Simulation summary

Lu2Cu2O5 in No. 33, (110)-oriented surface
functional: r²SCAN
surface energy γ: 1.20 J/m2

Mg2Ge2As3P in No. 5, (100)-oriented surface
functional: r2SCAN+rVV10
surface energy γ: 0.94 J/m2

kotulskite (PdTe) in P63/mmc, (21-30) surface
functional: PBEsol
surface energy γ: 0.63 J/m2

Ba6Pd in Pnma, (210) surface
functional: r²SCAN
surface energy γ: 0.31 J/m2

Na6GaAs3 in No. 14, (102)-oriented surface
functional: r2SCAN+rVV10
surface energy γ: 0.43 J/m2

LaCuSe2 in No. 14, (11-1)-oriented surface
functional: r2SCAN+rVV10
surface energy γ: 0.58 J/m2

Mg4PdGa3 in No. 25, (102)-oriented surface
functional: r²SCAN
surface energy γ: 0.87 J/m2

K2Mo2O7 in No. 2, (012)-oriented surface
functional: r²SCAN
surface energy γ: 0.27 J/m2

Cu2HgSnTe3S in No. 8, (221)-oriented surface
functional: r2SCAN+rVV10
surface energy γ: 0.48 J/m2

HfTa2GeC2 in No. 194, (0001)-oriented surface
functional: r²SCAN
surface energy γ: 2.13 J/m2

NbRe in No. 65, (131)-oriented surface
functional: r²SCAN
surface energy γ: 3.01 J/m2

In5As3S3 in No. 8, (010)-oriented surface
functional: r²SCAN
surface energy γ: 0.52 J/m2